Computed values

* pristine α-Al₂O₃(0001), surface O atom (bonded to Al, and to Si of the adsorbate; 2.1 Å above the adsorbate-free surface's top heavy atom) beside reacted SiI4 (split into I3Si (on Al and O) and I (on Al)), adsorption density 0.73 nm⁻²: r2SCAN ΔSCF on r2SCAN+rVV10 geometries (remark: its lab check passed, but had no case like this; other products may be lower) O 1s core-electron binding energy (CEBE) from the adsorbate-free substrate's vacuum level on a scale anchored to one measured line 536.42 eV, O 1s core-level shift with respect to the substrate line 1.08 eV, initial-state contribution to the O 1s core-level shift relative to the substrate peak 1.09 eV, final-state contribution to the O 1s core-level shift relative to the substrate peak -0.01 eV
* amorphous SiO2 with 4.1 OH per nm², surface O atom (bonded to Si, and to Mo of the adsorbate; accepting an H bond from O; 0.6 Å below the adsorbate-free surface's top heavy atom) beside the adsorbed product of the step O-H* + O-Mo(NtBu)2(NMe2)* → (O)2Mo(NtBu)2* + HNMe2 (earlier: Mo(NtBu)2(NMe2)2 binds at O-H and loses NMe2 as HNMe2), coverage 0.69 per nm²: HSE06 ΔSCF on r2SCAN+rVV10 geometries (remark: its lab check passed, but had no case like this; one small patch, and a learned potential made the glass; the surface is metastable, as it has a lower form; the product may have lower forms) O 1s core-electron binding energy (CEBE) from the adsorbate-free substrate's vacuum level on a scale anchored to one measured line 537.25 eV, O 1s core-level shift with respect to the substrate line -0.92 eV
* OH-terminated amorphous InGaZnO₄ (6.9 OH nm⁻²), O atom (in Cl4HOSi2; bonded to H and Si; donating an H bond to O) of the adsorbed product of the step O-Si(SiCl3)Cl2* + H2O → O-Si(SiCl3)Cl(OH)* + HCl (earlier: Si2Cl6 binds at O-H and loses Cl as HCl; SiCl3 = trichlorosilyl), adsorption density 0.86 nm⁻²: HSE06 ΔSCF on r2SCAN+rVV10 geometries (remark: its lab check passed, but had no case like this; one small patch, and a learned potential made the glass; the surface is metastable, as it has a lower form; the product may have lower forms) O 1s core-electron binding energy (CEBE) from the adsorbate-free substrate's vacuum level on a scale anchored to one measured line 536.81 eV, O 1s core-level shift with respect to the substrate line 2.28 eV
* bare Al(111), O atom (bonded to 3 Al of the surface) of the adsorbed product of the step MoO2Cl2 → MoOCl2* + O*, coverage 0.91 per nm²: r2SCAN ΔSCF on r2SCAN+rVV10 geometries (remark: its lab check passed, but had no case like this; the product may have lower forms) O 1s core-electron binding energy (CEBE) from EF on a scale anchored to one measured line 531.03 eV
* metal-insulator-metal stack (amorphous HfO₂, TiN(001) electrodes, O excess of 5.2 atoms/nm²), O atom (bonded to 3 Hf at 2.13 to 2.18 Å and 1 La at 3.04 Å; bonded to the added La; 4.8 Å into the amorphous HfO2 from the electrode's outer plane) at La on Hf's site (2.9 Å into the amorphous HfO2 from the electrode's outer plane) in a stack: LAK ΔSCF on r2SCAN geometries (remark: atoms' shifts narrowly missed their lab check; one small model of the interface; the stack has a lower, rebuilt form; includes a wider rearrangement of the stack; atoms move off their sites; the oxide's binding energies are probably too high) BE(O 1s) from the Fermi level after calibration against a single measured line 530.23 eV
* fluorinated wurtzite ZnO(10-10), with 11.9 F per nm², surface O atom (bonded to 4 Zn; 1.7 Å below the adsorbate-free surface's top heavy atom) beside reacted HCOOH (split into CHO2 (on Zn) and H (on O)), adsorption density 0.75 nm⁻²: PBEsol ΔSCF on r2SCAN+rVV10 geometries (remark: its lab check passed, but had no case like this; the surface is metastable, as it has a lower form; other products may be lower) O 1s core-electron binding energy (CEBE) from the adsorbate-free substrate's vacuum level on a scale anchored to one measured line 537.22 eV, O 1s core-level shift with respect to the substrate line 0.03 eV
* hydroxylated anatase TiO2(001), with 4.7 terminal OH per nm², surface O atom (bonded to H and Ti, and to In of the adsorbate; donating an H bond to O; level with the adsorbate-free surface's top heavy atom) beside the adsorbed product of the step O-H* + InMe3 → O-InMe2* + CH4, coverage 0.78 per nm²: PBEsol ΔSCF on r2SCAN+rVV10 geometries (remark: its lab check passed, but had no case like this; the real surface's full reconstruction is left out; the product may have lower forms) O 1s core-electron binding energy (CEBE) from the adsorbate-free substrate's vacuum level on a scale anchored to one measured line 536.62 eV, O 1s core-level shift with respect to the substrate line 0.94 eV
* gaseous 1-dimethylamino-2-propanol (Hdmap), O atom (bonded to H and C), isolated molecule: HSE06 ΔSCF on r2SCAN+rVV10 geometries O 1s CEBE (vs. vacuum, calibrated to one measured line) 537.85 eV, O 1s binding energy shift relative to O bonded to 2 H in gas-phase H₂O -2.05 eV
* hydroxylated monoclinic HfO2(-111), with 2.3 terminal OH and 2.3 bridging OH per nm², O atom (bonded to 2 H, and to Hf of the surface; donating an H bond to O) of intact adsorbed H2O, coverage 0.76 per nm²: PBEsol ΔSCF on r2SCAN+rVV10 geometries (remark: its lab check passed, but had no case like this) O 1s core-electron binding energy (CEBE) from the adsorbate-free substrate's vacuum level on a scale anchored to one measured line 538.35 eV, O 1s core-level shift with respect to the substrate line 3.00 eV
* amorphous Ta2O5 with 4.7 OH per nm², surface O atom (bonded to H and Ta, and to Ti of the adsorbate; 1.0 Å below the adsorbate-free surface's top heavy atom) beside the adsorbed product of the step O-H* + Ti(NMe2)4 → O-Ti(NMe2)3* + HNMe2, coverage 0.79 per nm²: HSE06 ΔSCF on r2SCAN+rVV10 geometries (remark: its lab check passed, but had no case like this; one small patch, and a learned potential made the glass; the surface is metastable, as it has a lower form; the product may have lower forms) O 1s core-electron binding energy (CEBE) from the adsorbate-free substrate's vacuum level on a scale anchored to one measured line 536.13 eV, O 1s core-level shift with respect to the substrate line 0.82 eV
* clean (110) surface of tungsten, O atom (in C8H10O2Ru; bonded to C, and to 2 W of the surface) of the adsorbed product of the step Ru(dmbd)(CO)3 → Ru(dmbd)(CO)2* + CO* (dmbd = 2,3-dimethylbutadiene), adsorption density 0.88 nm⁻²: r2SCAN ΔSCF on r2SCAN+rVV10 geometries (remark: its lab check passed, but had no case like this; the product may have lower forms) O 1s core-electron binding energy (CEBE) from EF on a scale anchored to one measured line 531.44 eV
* bare monoclinic ZrO2(-111), surface O atom (bonded to 2 Zr, and to Si of the adsorbate; 0.1 Å above the adsorbate-free surface's top heavy atom) beside reacted SiF4 (split into F3Si (on O and Zr) and F (on Zr)), coverage 0.75 per nm²: r2SCAN ΔSCF on r2SCAN+rVV10 geometries (remark: its lab check passed, but had no case like this; other products may be lower) O 1s core-electron binding energy (CEBE) from the adsorbate-free substrate's vacuum level on a scale anchored to one measured line 537.04 eV, O 1s core-level shift with respect to the substrate line 1.89 eV, initial-state contribution to the O 1s core-level shift relative to the substrate peak 0.77 eV, final-state contribution to the O 1s core-level shift relative to the substrate peak 1.12 eV
* Mo(110)/a-Al₂O₃/Mo(110), O atom (bonded to 3 Al at 1.83 to 1.91 Å and 1 Mo at 2.23 Å; 2.2 Å into the amorphous Al2O3 from the electrode's outer plane) in a stack: PBEsol ΔSCF on r2SCAN geometries (remark: atoms' shifts narrowly missed their lab check; one small model of the interface; the stack has a lower, rebuilt form; the oxide's binding energies are probably too high) BE(O 1s) from the Fermi level after calibration against a single measured line 531.51 eV
* (2×1)-reconstructed Si(100) surface with one Si–OH and one Si–H per dimer, all Si–OH on the same side of the row, surface O atom (bonded to H and Si, and to Ta of the adsorbate; 0.1 Å above the adsorbate-free surface's top heavy atom) beside intact adsorbed Ta(NMe2)5, adsorption density 0.85 nm⁻²: r2SCAN ΔSCF on r2SCAN+rVV10 geometries (remark: its lab check passed, but had no case like this) O 1s core-electron binding energy (CEBE) from the adsorbate-free substrate's vacuum level on a scale anchored to one measured line 536.60 eV
* Ru(0001)-(2×2) with 0.25 ML of O in hcp sites, O atom (bonded to C, and to Ru of the surface) of intact adsorbed CO2, adsorption density 0.99 nm⁻²: PBEsol ΔSCF on r2SCAN+rVV10 geometries O 1s core-electron binding energy (CEBE) from EF on a scale anchored to one measured line 534.16 eV
* Ir(111), with a quarter layer of O in fcc hollows (2×2), O atom (bonded to H and C, and to Ir of the surface; donating an H bond to O) of intact adsorbed acetylacetone (enol), coverage 0.98 per nm²: r2SCAN ΔSCF on r2SCAN+rVV10 geometries (remark: its lab check passed, but had no case like this; a bond of the surface opens) O 1s core-electron binding energy (CEBE) from EF on a scale anchored to one measured line 531.45 eV
* p(2×1)-O/Mo(110) (0.5 ML, threefold hollow), surface O atom (bonded to 3 Mo, and to Ru of the adsorbate; 0.1 Å above the adsorbate-free surface's top heavy atom; one of 2 alike) beside intact adsorbed (benzene)(1,3-cyclohexadiene)ruthenium, adsorption density 0.89 nm⁻²: PBEsol ΔSCF on r2SCAN+rVV10 geometries (remark: its lab check passed, but had no case like this; partly dissociated, with a bond stretched by over 18%; at best metastable, as a reacted form is lower) O 1s core-electron binding energy (CEBE) from EF on a scale anchored to one measured line 530.77 eV